Computed values

Calculations on Pb_Cd in sphalerite-type CdTe (μ_tot(q = +1) = 1 μB, μ_tot(q = 0) = 0 μB) with HISS (remark: such values missed their lab check) yield a reorganisation energy λ for q = +1, starting at the q = 0 equilibrium geometry of 0.22 eV, a S (q = +1, from the q = 0 geometry) of 17, an effective vibrational energy ħΩ of the charge +1 state along the +1/0 configuration coordinate of 12 meV, a reorganisation energy λ for q = 0, starting at the q = +1 equilibrium geometry of 0.25 eV, a S (q = 0, from the q = +1 geometry) of 18 and an effective vibrational energy ħΩ of the charge 0 state along the +1/0 configuration coordinate of 13 meV.